HSE06 on r²SCAN geometries predicts that a Ga atom (bonded to 4 O at 1.82 to 1.87 Å) in amorphous InGaZnO4 cooled from the melt at 270 K/ps (pristine structure from quench run 2) (remark: such values missed their lab check; a learned potential made the glass) has a gallium-71 quadrupolar coupling C_Q of 9.8 MHz.